compound, case, functional, remark, ΔETS relative to the clean surface (gas-phase reference for both) [eV]
reaction Ir(EtCp)(chd)* → Ir(cyclo[CH2CHCHCHCHCH])(EtCp)* + H* on Ir(111) precovered with 7.4 O per nm², "1.61 nm² cell, chd: 1,3-cyclohexadiene", r²SCAN+rVV10//rev-vdW-DF2, the same calculation in rev-vdW-DF2 missed its lab check on clean surfaces' barriers; it binds differently on the clean surface, 0.02
reaction AlH3(N(CH3)3)* → AlH2(N(CH3)3)* + H* on Al-terminated θ-CuAl2(001) precovered with 2.2 dmap per nm², "1.83 nm² cell, dmap: 1-dimethylamino-2-propoxide", rev-vdW-DF2, this method missed its lab check on clean surfaces' barriers; the saddle has no imaginary mode on a rigid slab; the surface itself rearranges; the clean surface's cell may differ in width, 0.70
HF* → F* + H* on CO-precovered Ru(0001) (3.9 CO/nm²), 1.02 nm² cell, rev-vdW-DF2, this method missed its lab check on clean surfaces' barriers; it binds differently on the clean surface, -0.01
HCOOH* → HCOO* + H* on Mo(110) precovered with 5.3 Cl/nm², 1.12 nm² cell, RPBE//rev-vdW-DF2, "the barrier may be too high, as the path starts above the reactants' lowest state; the layer rearranges into a higher form than its reference, and a lower one may exist", 0.46